DFT results

crystal, space group, case, functional, remark, ⁷⁵As NQCC [MHz], η, Voronoi atomic spin population ρ [electrons], site-projected net spin of s character (PAW sphere) [electrons], integrated p spin density inside the atomic PAW sphere [electrons], integrated d spin density inside the atomic PAW sphere [electrons]
zinc-blende GaAs, F-43m, "Ga on As's site next to Si on As's site, charge 0, spin 1/2, about C1 symmetry, nucleus: As with 4 Ga at 2.45 to 2.47 Å, 4.01 Å from the atom with the most spin", HSE, sensitive to the k-mesh, -30.0, 0.77, 0.065, 0.002, 0.036, 0.001